Computed values

* Cr1 F6 Ge2 in #15: r²SCAN+U+rVV10 shifted to the HSE06 gap refractive index along the b axis at 589 nm 1.60, RI at 589 nm (10° from the c axis) 1.61, index of refraction at 589 nm along a principal axis tilted 39° from a 1.63
* Hf1 P1 S5 Tl1 in #2: r²SCAN+rVV10 shifted to the HSE06 gap index of refraction at 589 nm along a principal axis tilted 9° from a 2.47, RI at 589 nm (17° from the c axis) 2.60, index of refraction at 589 nm for light polarized almost perpendicular to the ac-plane 2.65
* Cl6 Cr1 In2 Tl2 in #12: r²SCAN+U+rVV10 shifted to the HSE06 gap RI at 589 nm (44° from the c axis) 2.08, index of refraction at 589 nm along a principal axis tilted 28° from a 2.09, refractive index along the b axis at 589 nm 2.19
* S3 Sn1 Sr2 in #71: r²SCAN+rVV10 shifted to the HSE06 gap index of refraction for a-polarized light (589 nm) 2.73, refractive index along the b axis at 589 nm 5.02, refractive index at 589 nm for light polarized along c 2.72
* KMgInAs2 in C2/m: r²SCAN+rVV10 shifted to the HSE06 gap RI at 589 nm (18° from the c axis) 2.95, refractive index along the b axis at 589 nm 3.18, index of refraction at 589 nm along a principal axis tilted 27° from a 3.35
* C4H6CdN8S2 in #14: r²SCAN+rVV10 shifted to the HSE06 gap RI at 589 nm (23° from the c axis) 1.84, refractive index along the b axis at 589 nm 1.94, index of refraction at 589 nm along a principal axis tilted 20° from a 2.04
* NaTlReBr6 in P-31c: r²SCAN+rVV10 shifted to the HSE06 gap ordinary index no at 589 nm (E ⊥ c) 2.24, refractive index at 589 nm for light polarized along c 2.28
* Li3AlH6 in P21/c: r²SCAN shifted to the HSE06 gap refractive index along the b axis at 589 nm 1.92, index of refraction at 589 nm along a principal axis tilted 6° from a 1.94, refractive index n for 589 nm light polarised almost normal to the a–b plane 1.96
* C13H11ClN2O2 in P-1: r²SCAN+rVV10 shifted to the HSE06 gap n (λ = 589 nm, E at 23° to b) 1.70, index of refraction at 589 nm along a principal axis tilted 18° from a 1.83, RI at 589 nm (22° from the c axis) 2.11
* Ag1 Cl6 Rb1 Y1 in #5: r²SCAN+rVV10 shifted to the HSE06 gap index of refraction at 589 nm along a principal axis tilted 35° from a 1.57, RI at 589 nm (39° from the c axis) 1.96, refractive index along the b axis at 589 nm 2.05
* Cl8 Ga2 In1 U1 in #10: r²SCAN+rVV10 shifted to the HSE06 gap index of refraction at 589 nm along a principal axis tilted 26° from a 1.78, RI at 589 nm (31° from the c axis) 1.98, refractive index along the b axis at 589 nm 2.16
* Ga1 H1 O5 S1 in #15: r²SCAN shifted to the HSE06 gap refractive index (589 nm, nearly ⊥ bc plane) 1.66, RI at 589 nm (7° from the c axis) 1.67, refractive index along the b axis at 589 nm 1.68